Simulation summary

- aqueous cleavage of the Zn-O bond of Zn(OH)(H2O)2-OZn(OH)(H2O)2 (a cluster model of an oxide of In, Ga, Zn or Sn, such as IGZO or ITO) by water (helped by NH3), 3 extra explicit H2O, [etchant] = 1 M, hydrolysis pathway: ωB97M-V/SMD//B3LYP-D4 (remark: this method missed its lab check; the change with temperature is unreliable; the metal has fewer neighbors than in many solids, so may react far more easily than its film; the metal may hold too few waters; ωB97M-V's barriers on metals are below measured ones; forms with a further bridge, which can be much lower, were left out) Gibbs energy barrier at 80 °C (largest rise from the reactants or any minimum reached first, even off the path) 63.7 kJ/mol, log10 of the Eyring rate per bond in s⁻¹ (80 °C, 1 mol/L of etchant) 3.4
- the aqueous cleavage of the Ti-N bond of Ti(OH)3-NHTi(OH)3 (a cluster model of the oxidised surface of a nitride of Ti) by OH⁻, 3 further explicit waters, etchant at 1 mol/L, hydrolysis: ωB97M-V/SMD//B3LYP-D4 (remark: this method missed its lab check; the change with temperature is unreliable; the metal has fewer neighbors than in many solids, so may react far more easily than its film; the metal may hold too few waters; ωB97M-V's barriers on metals are below measured ones; forms with a further bridge, which can be much lower, were left out) Gibbs energy barrier at 80 °C (largest rise from the reactants or any minimum reached first) 13.6 kJ/mol, log10 of the Eyring rate per bond in s⁻¹ (80 °C, 1 mol/L of etchant) 10.9
- SiGe oxide etching by OH⁻(aq) (cluster GeF3-OSiH3, Ge-O bond broken), explicit solvation by 3 further H2O, 1 mol dm⁻³ etchant, by an associative mechanism: ωB97M-V/SMD//B3LYP-D4 (remark: this method missed its lab check; the change with temperature is unreliable; rough, as its top isn't a saddle) Gibbs energy barrier at 80 °C (largest rise from the reactants or any minimum reached first) 48.4 kJ/mol, log10 of the Eyring rate per bond in s⁻¹ (80 °C, 1 mol/L of etchant) 5.7
- Ge(SiH3)2F-H + OH⁻ (aqueous Ge-H cleavage, SiGe cluster model), explicit solvation by 3 further H2O, 1 mol dm⁻³ etchant, by an associative mechanism: ωB97M-V/SMD//B3LYP-D4 (remark: this method missed its lab check; the change with temperature is unreliable; ωB97M-V's barriers for Ge and SiGe are far above those from measured etch rates) Gibbs energy barrier at 80 °C (largest rise from the reactants or any minimum reached first) 104.5 kJ/mol, log10 of the Eyring rate per bond in s⁻¹ (80 °C, 1 mol/L of etchant) -2.6
- aqueous cleavage of the Ge-S bond of Ge(OH)3-SGeH3 (a cluster model of sulfur-passivated germanium) by HF2⁻, explicit solvation by 3 further H2O, 1 mol dm⁻³ etchant, by an associative mechanism: ωB97M-V/SMD//B3LYP-D4 (remark: this method missed its lab check; the change with temperature is unreliable) Gibbs energy barrier at 80 °C (largest rise from the reactants or any minimum reached first) 73.9 kJ/mol, log10 of the Eyring rate per bond in s⁻¹ (80 °C, 1 mol/L of etchant) 1.9
- breaking of the Ge-H bond by aqueous HF2⁻ in germanium modeled as the cluster Ge(GeH3)3-H, adduct-free direct pathway, 1 M etchant, 3 added explicit waters: ωB97M-V/SMD//B3LYP-D4 (remark: this method missed its lab check; the change with temperature is unreliable; ωB97M-V's barriers for Ge and SiGe are far above those from measured etch rates) Gibbs energy barrier at 80 °C (largest rise from the reactants or any minimum reached first) 144.8 kJ/mol, log10 of the Eyring rate per bond in s⁻¹ (80 °C, 1 mol/L of etchant) -8.5
- aqueous reaction of NH3 with Si(NHSiH3)2(OH)–NHSiH3 (a molecular model of silicon nitride) to cleave the Si–N linkage, explicit solvation by 3 further H2O, 1 mol dm⁻³ etchant, by an associative mechanism: ωB97M-V/SMD//B3LYP-D4 (remark: this method missed its lab check; the change with temperature is unreliable; ωB97M-V's Si-N barriers are far below those from measured etch rates) Gibbs energy barrier at 80 °C (largest rise from the reactants or any minimum reached first) 100.2 kJ/mol, log10 of the Eyring rate per bond in s⁻¹ (80 °C, 1 mol/L of etchant) -2.0
- H2PO4⁻-induced splitting of In(OH)2(H2O)-OIn(OH)2(H2O) (In2O3 model cluster) at its In–O bond under aqueous conditions, 3 additional explicit H₂O, etchant at 1 mol L⁻¹, path starting with binding of the new group at the metal center: ωB97M-V/SMD//B3LYP-D4 (remark: this method missed its lab check; the change with temperature is unreliable; the metal has fewer neighbors than in many solids, so may react far more easily than its film; the metal may hold too few waters; ωB97M-V's barriers on metals are below measured ones; forms with a further bridge, which can be much lower, were left out) Gibbs energy barrier at 80 °C (largest rise from the reactants or any minimum reached first) 47.7 kJ/mol, log10 of the Eyring rate per bond in s⁻¹ (80 °C, 1 mol/L of etchant) 5.8, Gibbs energy barrier at 160 °C (largest rise from the reactants or any minimum reached first) 49.3 kJ/mol, log10 of the Eyring rate per bond in s⁻¹ (160 °C, 1 mol/L of etchant) 7.0
- aqueous cleavage of the Si-N bond of Si(OPO(OH)2)(OH)2-NHSiH3 (a cluster model of nitride in phosphoric acid) by water, associative pathway in pure water, 3 extra explicit H2O: ωB97M-V/SMD//B3LYP-D4 (remark: this method missed its lab check; the change with temperature is unreliable; ωB97M-V's Si-N barriers are far below those from measured etch rates) Gibbs energy barrier at 80 °C (largest rise from the reactants or any minimum reached first) 34.0 kJ/mol, log10 of the Eyring rate per bond in s⁻¹ (80 °C, in pure water) 7.8, Gibbs energy barrier at 160 °C (largest rise from the reactants or any minimum reached first) 36.0 kJ/mol, log10 of the Eyring rate per bond in s⁻¹ (160 °C, in pure water) 8.6
- F⁻-induced Si–N bond scission in Si(NHSiH3)(NH2)2-NH2 (a cluster representing silicon nitride) in water, explicit solvation by 3 further H2O, 1 mol dm⁻³ etchant, by an associative mechanism: ωB97M-V/SMD//B3LYP-D4 (remark: this method missed its lab check; the change with temperature is unreliable; ωB97M-V's Si-N barriers are far below those from measured etch rates) Gibbs energy barrier at 80 °C (largest rise from the reactants or any minimum reached first) 82.0 kJ/mol, log10 of the Eyring rate per bond in s⁻¹ (80 °C, 1 mol/L of etchant) 0.7
- aqueous-phase scission of the tin–oxygen bond in Sn(OH)2F-OSn(OH)3 (a molecular model for SnO2) by HF, 3 additional explicit H₂O, etchant at 1 mol L⁻¹, path starting with binding of the new group at the metal center: ωB97M-V/SMD//B3LYP-D4 (remark: this method missed its lab check; the change with temperature is unreliable; rough, as its top isn't a saddle; the metal has fewer neighbors than in many solids, so may react far more easily than its film; the metal may hold too few waters; ωB97M-V's barriers on metals are below measured ones; forms with a further bridge, which can be much lower, were left out) Gibbs energy barrier at 80 °C (largest rise from the reactants or any minimum reached first) 60.9 kJ/mol, log10 of the Eyring rate per bond in s⁻¹ (80 °C, 1 mol/L of etchant) 3.9
- oxidation of the Ge–Si bond in the SiGe cluster model Ge(GeH3)2(OH)-SiH3 by H2O2 in aqueous solution, 3 additional explicit water molecules, 1 M etchant, stepwise oxidation: ωB97M-V/SMD//B3LYP-D4 (remark: this method missed its lab check; the change with temperature is unreliable; ωB97M-V's barriers for Ge and SiGe are far above those from measured etch rates) Gibbs energy barrier at 80 °C (largest rise from the reactants or any minimum reached first) 106.3 kJ/mol, log10 of the Eyring rate per bond in s⁻¹ (80 °C, 1 mol/L of etchant) -2.9
- reaction of OH⁻(aq) with the low-k SiOCH model cluster SiF3-CH3 that cleaves the Si–C bond, explicit solvation by 4 further H2O, 1 mol dm⁻³ etchant, by an associative mechanism: ωB97M-V/SMD//B3LYP-D4 (remark: this method missed its lab check; the change with temperature is unreliable) Gibbs energy barrier at 80 °C (largest rise from the reactants or any minimum reached first) 137.0 kJ/mol, log10 of the Eyring rate per bond in s⁻¹ (80 °C, 1 mol/L of etchant) -7.4
- the aqueous cleavage of the B-O bond of [B(OH)3-OH]⁻ by HF, 3 further explicit waters, etchant at 1 mol/L, dissociative path: ωB97M-V/SMD//B3LYP-D4 (remark: this method missed its lab check; the change with temperature is unreliable) Gibbs energy barrier at 80 °C (largest rise from the reactants or any minimum reached first) 24.9 kJ/mol, log10 of the Eyring rate per bond in s⁻¹ (80 °C, 1 mol/L of etchant) 9.2
- the aqueous cleavage of the Si-O bond of SiF3-OSO2OH (a cluster model of SiO2 in sulfuric acid) by acid hydrolysis with H3O⁺, 3 further explicit waters, etchant at 1 mol/L, associative path: ωB97M-V/SMD//B3LYP-D4 (remark: this method missed its lab check; the change with temperature is unreliable; a lower path may exist; probably too high, as the hydronium must stay beside the bond) Gibbs energy barrier at 80 °C (largest rise from the reactants or any minimum reached first) 29.5 kJ/mol, log10 of the Eyring rate per bond in s⁻¹ (80 °C, 1 mol/L of etchant) 8.5, Gibbs energy barrier at 160 °C (largest rise from the reactants or any minimum reached first) 47.2 kJ/mol, log10 of the Eyring rate per bond in s⁻¹ (160 °C, 1 mol/L of etchant) 7.3
- cleavage of the Si–C bond in SiF3-CH3, a molecular model of low-k organosilicate glass, by the F⁻ ion in water, explicit solvation by 2 further H2O, 1 mol dm⁻³ etchant, by an associative mechanism: ωB97M-V/SMD//B3LYP-D4 (remark: this method missed its lab check; the change with temperature is unreliable) Gibbs energy barrier at 80 °C (largest rise from the reactants or any minimum reached first) 131.7 kJ/mol, log10 of the Eyring rate per bond in s⁻¹ (80 °C, 1 mol/L of etchant) -6.6
- aqueous cleavage of the Si-H bond of SiH(SiH3)2-H (a cluster model of silicon) by HF2⁻ with NH4⁺, with 3 extra water molecules treated explicitly, 1 mol L⁻¹ preassembled etchant, via an associative pathway: ωB97M-V/SMD//B3LYP-D4 (remark: this method missed its lab check; the change with temperature is unreliable) Gibbs energy barrier at 80 °C (largest rise from the reactants or any minimum reached first) 92.7 kJ/mol, log10 of the Eyring rate per bond in s⁻¹ (80 °C, 1 mol/L of preassociated etchant) -0.8
- F⁻-induced Si–N bond scission in Si(OH)3-NH2 (a cluster representing silicon nitride) in water, no further explicit waters, etchant at 1 mol/L, associative path: ωB97M-V/SMD//B3LYP-D4 (remark: this method missed its lab check; the change with temperature is unreliable; with so few waters the separated reactants lie too high, so the etchant seems too reactive; ωB97M-V's Si-N barriers are far below those from measured etch rates) Gibbs energy barrier at 80 °C (largest rise from the reactants or any minimum reached first) 54.4 kJ/mol, log10 of the Eyring rate per bond in s⁻¹ (80 °C, 1 mol/L of etchant) 4.8
- H2PO4⁻-induced splitting of Hf(OH)3-OHf(OH)3 (HfO2 model cluster) at its Hf–O bond under aqueous conditions, 3 additional explicit H₂O, etchant at 1 mol L⁻¹, path starting with binding of the new group at the metal center: ωB97M-V/SMD//B3LYP-D4 (remark: this method missed its lab check; the change with temperature is unreliable; the metal has fewer neighbors than in many solids, so may react far more easily than its film; the metal may hold too few waters; ωB97M-V's barriers on metals are below measured ones; forms with a further bridge, which can be much lower, were left out) Gibbs energy barrier at 80 °C (largest rise from the reactants or any minimum reached first) 75.2 kJ/mol, log10 of the Eyring rate per bond in s⁻¹ (80 °C, 1 mol/L of etchant) 1.7, Gibbs energy barrier at 160 °C (largest rise from the reactants or any minimum reached first) 78.4 kJ/mol, log10 of the Eyring rate per bond in s⁻¹ (160 °C, 1 mol/L of etchant) 3.5
- F⁻-induced Si–N bond scission in Si(NH2)F2-N(SiH3)2 (a cluster representing silicon nitride) in water, explicit solvation by 3 further H2O, 1 mol dm⁻³ etchant, by an associative mechanism: ωB97M-V/SMD//B3LYP-D4 (remark: this method missed its lab check; the change with temperature is unreliable; probably overstates the barrier, as another protonated group would leave first; ωB97M-V's Si-N barriers are far below those from measured etch rates) Gibbs energy barrier at 80 °C (largest rise from the reactants or any minimum reached first) 72.9 kJ/mol, log10 of the Eyring rate per bond in s⁻¹ (80 °C, 1 mol/L of etchant) 2.1
- oxidation of the Ga–As bond in the GaAs cluster model Ga(OH)2(H2O)-AsH2 by H2O2 in aqueous solution, 2 additional explicit water molecules, 1 M etchant, stepwise oxidation: ωB97M-V/SMD//B3LYP-D4 (remark: this method missed its lab check; the change with temperature is unreliable; B3LYP-D4 and ωB97M-V disagree, so the saddle may be misplaced; probably too high, as this functional overestimates saddles with a long O-O bond; the metal has fewer neighbors than in many solids, so may react far more easily than its film; the metal may hold too few waters; ωB97M-V's barriers on metals are below measured ones) Gibbs energy barrier at 80 °C (largest rise from the reactants or any minimum reached first) 120.6 kJ/mol, log10 of the Eyring rate per bond in s⁻¹ (80 °C, 1 mol/L of etchant) -5.0
- OH⁻-mediated Si–N bond breaking in the Si(NH2)2F-N(SiH3)2 cluster model of silicon nitride in water, explicit solvation by 3 further H2O, 1 mol dm⁻³ etchant, by an associative mechanism: ωB97M-V/SMD//B3LYP-D4 (remark: this method missed its lab check; the change with temperature is unreliable; probably overstates the barrier, as another protonated group would leave first; ωB97M-V's Si-N barriers are far below those from measured etch rates) Gibbs energy barrier at 80 °C (largest rise from the reactants or any minimum reached first, even off the path) 61.6 kJ/mol, log10 of the Eyring rate per bond in s⁻¹ (80 °C, 1 mol/L of etchant) 3.8
- reaction GeH(GeH3)2-GeH3 + H2O (Ge-Ge cleavage, aqueous, Ge cluster model), direct reaction in pure water with 3 more waters included explicitly, no intermediate adduct: ωB97M-V/SMD//B3LYP-D4 (remark: this method missed its lab check; the change with temperature is unreliable; rough, as its top isn't a saddle; ωB97M-V's barriers for Ge and SiGe are far above those from measured etch rates) Gibbs energy barrier at 80 °C (largest rise from the reactants or any minimum reached first) 184.2 kJ/mol, log10 of the Eyring rate per bond in s⁻¹ (80 °C, in pure water) -14.4, Gibbs energy barrier at 160 °C (largest rise from the reactants or any minimum reached first) 195.3 kJ/mol, log10 of the Eyring rate per bond in s⁻¹ (160 °C, in pure water) -10.6
- aqueous-phase scission of the silicon–germanium bond in Si(GeH3)F2-GeH3 (a molecular model for SiGe) by HF, explicit solvation by 3 further H2O, 1 mol dm⁻³ etchant, by an associative mechanism: ωB97M-V/SMD//B3LYP-D4 (remark: this method missed its lab check; the change with temperature is unreliable; ωB97M-V's barriers for Ge and SiGe are far above those from measured etch rates) Gibbs energy barrier at 80 °C (largest rise from the reactants or any minimum reached first) 71.5 kJ/mol, log10 of the Eyring rate per bond in s⁻¹ (80 °C, 1 mol/L of etchant) 2.3